When polar orthorhombic (Pca21) HfO2 with Y on 12.5% of the cation sites and compensating vacancies on 3.12% of the O sites, with the dopants filling adjacent cation planes in turn, normal to the polar phase's b axis (stress-free, Hf28Y4O62 cell) is calculated with DFT (LDA) (remark: not checked against measurements), the Hill bulk modulus is 221 GPa and the Hill shear modulus is 100 GPa.
We ran DFT-r2SCAN on the W_In–Ga_Zn center in InGaZnO4 (indium gallium zinc oxide) [P2/m, #10] (cations ordered, In site, first shell of 6 O with mean distance 2.19 Å, m_tot = 1 μB at q = +3 and 2 μB at q = +2) (remark: the pair isn't bound at some charges; such values missed their lab check) and found that its relaxation energy (charge +3, from the geometry of charge +2) is 0.85 eV, its Huang Rhys factor (charge +3, from the geometry of charge +2) is 19, its effective phonon energy (charge +3, along the +3/+2 configuration coordinate) is 39 meV, its effective phonon energy (charge +2, along the +3/+2 configuration coordinate) is 37 meV and its emission width at 0 K (hole capture at charge +2) is 0.47 eV.
We ran rev-vdW-DF2 on Al(CH2CHCH2) adsorbed on the Al-terminated Ni2Al3(10-11) surface and found that its shortest bond from adsorbate Al to surface Al is 2.60 Å, its shortest bond from adsorbate C to surface Al is 2.04 Å, its longest C-H bond length within the adsorbate is 1.11 Å, its longest C-C bond length within the adsorbate is 1.54 Å and its Al-C bond length within the adsorbate is 1.99 Å.
We ran r2SCAN with semicore states on an O atom (bonded to 1 In, 2 Ga and 1 Zn at 1.85 to 2.42 Å) in a-InGaZnO (In:Ga:Zn = 1:3:2) (melt-quench model no. 8, without defects) (remark: such values missed their lab check; a learned potential made the glass) and found that its quadrupole coupling C_Q of ¹⁷O is 2.97 MHz.
We ran DFT-r2SCAN on a Ga atom (neighbours O at 1.84, 1.90 and 1.91 Å; H at 1.62 Å; nearest metal Ga at 2.86 Å; 1.62 Å from the defect) at an O vacancy holding one H (charge 0; as H on metal; the missing O was bonded to 2 Ga and 1 Zn; nearest metals Ga at 1.7 Å, Ga at 1.9 Å, Zn at 2.0 Å, Zn at 3.1 Å and Ga at 3.3 Å) in amorphous Ga-Zn oxide (Ga:Zn = 2:1) (remark: a learned potential made the glass; it may ionize in a larger cell; this form is never the stable one in HSE06) and found that its net s spin on the atom (in its PAW sphere) is -0.005 electrons, its net p spin on the atom (in its PAW sphere) is 0.002 electrons and its net d spin on the atom (in its PAW sphere) is 0.011 electrons.
We ran RPBE//r2SCAN+rVV10 on the reaction O-Ge(OMe)3* + Se(SiMe3)2 → O-Ge(OMe)2(Se(SiMe3))* + SiMe3(OMe) (ligand swap with a co-reactant; following O-H* + Ge(OMe)4 → O-Ge(OMe)3* + MeOH; the grafted Ge is bonded to one O of the surface) on α-cristobalite SiO2(101) with 4.9 single silanols per nm² (1.63 nm² cell) (remark: not checked against measurements) and found that its adsorption energy before reaction (negative if bound) is 0.38 eV, its reaction energy (from the separated reactants to the separated products) is -0.47 eV, its reaction energy (from the separated reactants to the separated products, at the best site found) is -0.50 eV, its reaction energy (from the separated reactants to the adsorbed products, before desorption) is -0.15 eV and its desorption energy of the gaseous product is -0.32 eV.
We ran DFT-r2SCAN on an O atom (bonded to 2 In and 1 Ga; 3.28 Å from the defect) at an O vacancy with one H 2.6 Å away (charge -1; as H on metal; the missing O was bonded to 2 In and 1 Ga; the metals nearest to the vacant site are Ga at 1.6 Å, In at 1.9 Å, In at 2.0 Å, Ga at 3.6 Å and In at 3.7 Å) in amorphous oxide of In and Ga in the atomic ratio 1:1 (remark: not checked against measurements; a learned potential made the glass; metals trap two of the electrons, and in HSE06 such forms are almost never as stable as charge +1; without the cell's charged background, about 0.2 eV higher per unit of positive charge; with the core hole its sign may differ) and found that its initial-state O 1s binding-energy shift (relative to its element's mean in the defect-free film) is -0.45 eV and its initial-state O 1s binding-energy shift (relative to the same atom without the defect) is 0.18 eV.
We ran harmonic transition-state theory on optB88-vdW//rev-vdW-DF2 on the reaction Ir(CH2CHCH2)3* → Ir(CH2CHCH2)2(CH2CHCH)* + H* on Ir(111) precovered with 3.1 CH2CHCH2 per nm² (1.61 nm² cell) (remark: the same calculation in rev-vdW-DF2 missed its lab check on clean surfaces' barriers; the barrier may be far too high, as the path may not begin at the reactant's lowest pose; may be too fast, as any rise to the separated fragments isn't counted) and found that its log10 of the forward rate constant in s⁻¹ (200 °C) is 7.3, its log10 of the forward rate constant in s⁻¹ (300 °C) is 8.3 and its log10 of the forward rate constant in s⁻¹ (400 °C) is 9.0.